First-principles data

ZrRhZnIn (F-43m), (110) surface, 6.9 Å film; r2SCAN+SOC; work function Φ 4.16 eV
tetragonal LaYAgCu(110) surface (P4mm, no. 99), 7.5 Å thick; r2SCAN meta-GGA; work function Φ 3.08 eV
TaFeGe (P-62m), (10-10) surface, 10.7 Å film; DFT (PBEsol); work function Φ 4.26 eV
LaPtAlSi2 (I4mm), (100) surface, 10.9 Å film; HISS; work function Φ 3.88 eV
tetragonal Rh2AgZn3(101) surface (P4/mmm, no. 123), 11.5 Å thick; WC; work function Φ 3.88 eV
TaNbW2 (Fm-3m), (110) surface, 6.8 Å film; r2SCAN meta-GGA; work function Φ 4.81 eV
tetragonal Zn2InAl2(100) surface (I4/mmm, no. 139), 4.0 Å thick; DFT-LDA (remark: doubtful); work function Φ 4.24 eV
tetragonal FeNbGe2(100) surface (P4/nmm, no. 129), 7.2 Å thick; r2SCAN meta-GGA (remark: doubtful); work function Φ 4.44 eV